Q: What does r²SCAN on HSE06 geometries give for a defect pair of a substitutional nitrogen impurity at the oxygen site and a substitutional fluorine impurity at the oxygen site in θ-aluminium oxide (C2/m) (charge -1, spin 1/2, on the O site with 3 Al at a mean 1.83 Å and the O site with 4 Al at a mean 1.93 Å, about C1 symmetry, nucleus: O with 4 Al at 1.80 to 1.98 Å, 1.8 Å from the atom with the most spin) (remark: this charge is never the stable one)?
A: The ¹⁷O quadrupole coupling constant is -0.36 MHz and the Voronoi spin population of the atom is 0.043 electrons.

Q: What does HSE06 on r²SCAN geometries give for Si3Ge in the P-4m2 structure with 2.08% substitution of Si by Zn (7.5×10²⁰ cm⁻³) (ordered alloy, periodic array of neutral dopants, site beside 2 Si and 2 Ge, at the undoped r2SCAN lattice, site symmetry mm2, no spin-orbit coupling) (remark: not checked against measurements; another form is close in energy, and other methods may prefer it)?
A: The host-core-aligned shift of the valence band maximum (VBM) with doping is 0.315 eV, the VBM spectral weight is 80 %, the zinc character of the valence band edge is 5.7 %, the host-core-aligned shift of the conduction band minimum (CBM) with doping is 0.080 eV, the conduction-band-edge spectral weight after doping is 97 % and the Zn-projected weight of the conduction-band edge is 1.0 %.